Simulation summary

We ran r2SCAN+rVV10 on monoclinic B2 Ca1 O6 Zr1 (C2/m) and found that its V/N is 10 Å³/atom.

We ran PBEsol, for the best-conducting or the mean polarisation on orthorhombic intermetallic LiMg2HgCd2 (Pmma) (wavelength: 250, thickness: 10) and found that its lowest plasmon energy ħω_p (highest-conductivity or averaged polarization) is 8.64 eV.

We ran r2SCAN+rVV10 on rhombohedral Br6 Sb1 Y1 (R-3) and found that its quadrupolar coupling at the ¹²¹Sb nucleus is 0.16 mm/s.

When Zr2PbC MAX phase is calculated with r2SCAN, from the optical spectrum, the plasma frequency ω_p of the free electrons is 4.94 eV.

When orthorhombic F2 O1 Sn2 (Amm2) is calculated with r2SCAN+rVV10, the net spin moment is 0.0 μB/atom.

When cubic zirconium tin fluoride ZrSnF6 (Fm-3m) is calculated with DFT-r2SCAN, the ε_inf is 2.31, the lowest optical phonon frequency ω_opt(Γ) is -13 cm-1 and the highest Γ-point phonon frequency including LO–TO splitting is 605 cm-1.

We ran DFT-r2SCAN on rhombohedral strontium tin arsenide Sr14Sn3As12 (R3) and found that its r2SCAN starting-point direct band gap is 1.25 eV.

We ran anisotropic Eliashberg theory in PBEsol on MgRhSb (F-43m) and found that its anisotropic Eliashberg T_c is 0.7 K.

We ran DFT-HSE06 on tetragonal ordered K0.5Li0.5F (I-42d) and found that its computed direct band gap is 8.74 eV.

We ran r2SCAN+rVV10 on Hg3AsSe4Br (P63mc) and found that its calculated density is 7.22 g/cm³, its ΔE vs. competing phases is -6 meV per atom and its E_coh is 2.25 eV atom⁻¹.

We ran DFT-r2SCAN on orthorhombic Ga1 P1 Si2 (Pmm2) and found that its V/N is 20 Å³/atom.

When trigonal rubidium aluminum tungsten oxide RbAlW2O8 (P-3m1) is calculated with DFT-r2SCAN, the attenuation length at a wavelength of 30.4 nm from time-dependent DFT is 26.4 nm, the attenuation length at a wavelength of 58.4 nm from time-dependent DFT is 8.6 nm, the TDDFT reflectance at 30.4 nm is 0.47 % and the TDDFT reflectance at 58.4 nm is 7.3 %.